DFT results

According to hybrid DFT (HSE06), a defect pair of an Al substitutional on Zr and a Sc substitutional on Zr in m-ZrO<sub>2</sub> (charge -1, spin 1/2, about C1 symmetry, nucleus: O with 1 Al at 2.05 Å, 1 Zr at 2.31 Å and 1 Sc at 2.37 Å, with the most spin) (remark: this charge is never the stable one) has a ¹⁷O A<sub>iso</sub> of -48.8 MHz, an anisotropic ¹⁷O hyperfine coupling constant b (A∥ = a + 2b) of -131 MHz, a ¹⁷O NQCC of -15.1 MHz, an EFG asymmetry (V<sub>xx</sub> − V<sub>yy</sub>)/V<sub>zz</sub> of 0.27, a spin density integrated over the atom's Voronoi cell of 0.905 electrons and a PAW-sphere s spin population of the atom of 0.013 electrons.

At the rev-vdW-DF2 level, a WSi<sub>2</sub>N<sub>4</sub> homobilayer, layers parallel, sliding from AbBcBbA BcCaCcB into AbBcBbA CaAbAaC stacking (-4% in-plane biaxial strain, sites labeled bottom to top, uppercase for anions and lowercase for cations) (remark: not checked against measurements) shows a Frenkel-Kontorova shear soliton energy of 1.441 eV/nm, a tensile domain wall energy γ<sub>DW</sub> from the Frenkel-Kontorova model of 2.496 eV/nm and a domain wall width w<sub>tensile</sub> (FK model) of 15.12 nm.